Calculated properties

PET-MAD-S 1.6 (machine-learned potential) predicts that a neutral Pt vacancy (5-fold site) in La2Pt3NiAl4 [P-4m2] (30-atom cell, from the pure elements) has an E_form of 3.11 eV. HISS+SOC predicts that a neutral S vacancy (site 1 of 3) in a sheet of Hf2PtS3Se3 (27-atom cell) has an electron affinity χ of 5.45 eV. r2SCAN-L gives HLiPd [P4/mmm] (remark: doubtful: it includes the strain energy of another functional's geometry) an E_form of -0.40 eV/atom. r2SCAN meta-GGA gives the (010) facet of Al2CuISe3 [Cm] (7.8 Å thick film) a calculated direct band gap of 1.151 eV.